Simulation summary

S on Ni sites at the coincidence-matched interface of N-terminated wurtzite AlN(000$\bar{1}$) with NiAl(110), lowest-energy site, one solute atom per 0.93 nm², 8:11 surface unit cell match, twist angle 12.4°, AlN strain 3.7% and -2.7% by DFT-r2SCAN (remark: an idealized interface, with no sites tried inside the AlN) -> nearest Ni neighbour distance from the S solute 2.12 Å, nearest Al neighbour distance from the S solute 2.41 Å, Bader charge of the S solute -1.11 e, V$_{Vor}$(S solute) 14.1 Å^3